Crystal, Symmetry, Method, Remark, Result
Ba7Al(BO3)6, R-3, r2SCAN, "metallic, and in good metals electrons carry most of the heat", bulk-to-shear modulus ratio 2.54; speed of longitudinal sound waves 4.70 km/s; shear-wave speed c_s 2.39 km/s; mean sound speed 2.68 km/s; T_Debye 326 K; minimum lattice thermal conductivity 0.88 W/mK
cubic ZnRhNiTa, F-43m, r2SCAN, -, N_5d(E_F) of Ta in states/(eV·Ta atom) 0.21; N_3d(E_F) of Ni in states/(eV·Ni atom) 0.21; N_4d(E_F) of Rh in states/(eV·Rh atom) 0.25; N_3d(E_F) of Zn in states/(eV·Zn atom) 0.004